Task: estimate the WC result for the (110) facet of tetragonal Pd8Rh in #139 (t_film = 11.6 Å).
Answer: density of states N(E) averaged over approximately EF ± 0.2 eV 2.272 states/eV per atom

Task: estimate the HSE06 result for the (101) surface of PtAu4 in I4/m (3.4 Å film) (remark: doubtful).
Answer: density of states N(E) averaged over approximately EF ± 0.2 eV 0.234 states/eV per atom

Task: estimate the PBEsol result for the (100) facet of tetragonal FePdRh in #129 (t_film = 4.0 Å).
Answer: density of states N(E) averaged over approximately EF ± 0.2 eV 1.352 states/eV per atom, spin polarization near the Fermi level -16.86 % and maximum spin magnetic moment on a single atom 3.120 μ_B

Q: What does r2SCAN give for rhombohedral MgOSc2 in #160?
A: The density of states N(E) averaged over approximately EF ± 0.2 eV is 0.758 states/eV per atom and the mean Fermi velocity ⟨vF⟩ is 2.833 10⁵ m/s.

Q: What does PBEsol give for the (001) facet of orthorhombic CaCu2In in #51 (t_film = 14.3 Å)?
A: The density of states N(E) averaged over approximately EF ± 0.2 eV is 0.551 states/eV per atom.

Task: estimate the PBEsol result for the (001) surface of wilkmanite (Ni3Se4) in C2/m (10.5 Å film).
Answer: density of states N(E) averaged over approximately EF ± 0.2 eV 0.667 states/eV per atom

Task: estimate the rev-vdW-DF2 result for the (11-20) facet of trigonal BaPtSr in #156 (t_film = 6.6 Å).
Answer: density of states N(E) averaged over approximately EF ± 0.2 eV 0.432 states/eV per atom

Q: What does LDA give for the (001) facet of orthorhombic AgZn4 in #71 (t_film = 20.4 Å)?
A: The density of states N(E) averaged over approximately EF ± 0.2 eV is 0.349 states/eV per atom.

Q: What does OFR2 give for cubic IrPtSi in #216?
A: The density of states N(E) averaged over approximately EF ± 0.2 eV is 0.300 states/eV per atom and the mean Fermi velocity ⟨vF⟩ is 10.38 10⁵ m/s.

Q: What does r²SCAN+SOC give for the (11-20) facet of hexagonal GeRh2SiZn4 in #187 (t_film = 8.1 Å) (remark: doubtful: the cells may differ in a second way, such as a distortion that only some of them made, so their differences needn't come from the stated change)?
A: The density of states N(E) averaged over approximately EF ± 0.2 eV is 0.259 states/eV per atom.

Task: estimate the HSE06 result for a (100) surface slab of HfSbY (around 8 Å in thickness, indices relative to the ordered structure's axes, outermost Y exchanged for Gd).
Answer: density of states N(E) averaged over approximately EF ± 0.2 eV 0.508 states/eV per atom, spin polarization near the Fermi level 16.94 % and maximum spin magnetic moment on a single atom 7.415 μ_B

Q: What does PBEsol give for the (001) facet of tetragonal Ir2NiO6 in #136 (t_film = 18.5 Å)?
A: The density of states N(E) averaged over approximately EF ± 0.2 eV is 0.605 states/eV per atom and the maximum spin magnetic moment on a single atom is 1.202 μ_B.

Q: What does PBEsol give for the (11-20) surface of AuAg3In in R3m (10.4 Å film)?
A: The density of states N(E) averaged over approximately EF ± 0.2 eV is 0.374 states/eV per atom.

Task: estimate the PBEsol result for rhombohedral AgCuZn2 in #166.
Answer: density of states N(E) averaged over approximately EF ± 0.2 eV 0.269 states/eV per atom and mean Fermi velocity ⟨vF⟩ 11.18 10⁵ m/s

Task: estimate the r2SCAN result for V3Ga2 in P4/mbm.
Answer: density of states N(E) averaged over approximately EF ± 0.2 eV 0.502 states/eV per atom

Task: estimate the MS-PBEl result for the (101) facet of tetragonal CaPRu in #129 (t_film = 10.4 Å).
Answer: density of states N(E) averaged over approximately EF ± 0.2 eV 0.678 states/eV per atom

Task: estimate the LDA result for orthorhombic Ni2Si2Y3 in #71.
Answer: density of states N(E) averaged over approximately EF ± 0.2 eV 0.788 states/eV per atom

Task: estimate the BEEF-vdW result for the (010) surface of Ba2Cu3O5 in Immm (5.9 Å film).
Answer: density of states N(E) averaged over approximately EF ± 0.2 eV 0.557 states/eV per atom

Task: estimate the HSE06 result for the (11-20) surface of eta-Ti3N2 in R-3m (8.9 Å film).
Answer: density of states N(E) averaged over approximately EF ± 0.2 eV 0.363 states/eV per atom

Task: estimate the PBEsol result for the (10-10) facet of trigonal CN2Nb2Zr in #164 (t_film = 8.2 Å).
Answer: density of states N(E) averaged over approximately EF ± 0.2 eV 0.361 states/eV per atom

Q: What does r2SCAN give for the (100) surface of ZrNb2N in P4/nmm (9.8 Å film)?
A: The density of states N(E) averaged over approximately EF ± 0.2 eV is 0.787 states/eV per atom.

Task: estimate the PBEsol result for the (010) surface of MoRu3Ni2 in Amm2 (8.0 Å film).
Answer: density of states N(E) averaged over approximately EF ± 0.2 eV 1.282 states/eV per atom

Task: estimate the PBEsol result for the (010) facet of monoclinic AlBa2Zn2 in #12 (t_film = 4.9 Å).
Answer: density of states N(E) averaged over approximately EF ± 0.2 eV 0.838 states/eV per atom

Task: estimate the BLYP result for the (010) facet of orthorhombic Ag5AlLa6 in #65 (t_film = 8.0 Å).
Answer: density of states N(E) averaged over approximately EF ± 0.2 eV 1.111 states/eV per atom

Task: estimate the HSE06 result for the (100) surface of MoPtNi2 in I4/mmm (3.7 Å film).
Answer: density of states N(E) averaged over approximately EF ± 0.2 eV 0.714 states/eV per atom

Task: estimate the r2SCAN result for a (110) film of CaPtZn3 (about 10 Å thick ({112} on the underlying tetragonal axes), with Ba for the outermost Ca) (remark: doubtful).
Answer: density of states N(E) averaged over approximately EF ± 0.2 eV 0.398 states/eV per atom

Task: estimate the PBEsol result for the (100) facet of orthorhombic GaLa3Zn2 in #65 (t_film = 5.2 Å).
Answer: density of states N(E) averaged over approximately EF ± 0.2 eV 1.104 states/eV per atom

Task: estimate the HISS result for the (10-10) facet of trigonal Nb2Ru6TaTi3 in #164 (t_film = 7.6 Å).
Answer: density of states N(E) averaged over approximately EF ± 0.2 eV 0.477 states/eV per atom

Q: What does N12 give for the (10-10) facet of hexagonal Au6BaSr2 in #191 (t_film = 14.2 Å) (remark: doubtful)?
A: The density of states N(E) averaged over approximately EF ± 0.2 eV is 0.270 states/eV per atom.

Q: What does PBEsol give for the (110) facet of tetragonal TiW8 in #139 (t_film = 13.4 Å)?
A: The density of states N(E) averaged over approximately EF ± 0.2 eV is 0.496 states/eV per atom.

Task: estimate the HSE06 result for the (10-10) facet of hexagonal B3Os2 in #194 (t_film = 10.1 Å).
Answer: density of states N(E) averaged over approximately EF ± 0.2 eV 0.191 states/eV per atom

Task: estimate the rev-vdW-DF2 result for a (100) surface slab of Hf2In5 (t ≈ 10 Å, outermost In atoms replaced with Zn).
Answer: density of states N(E) averaged over approximately EF ± 0.2 eV 0.771 states/eV per atom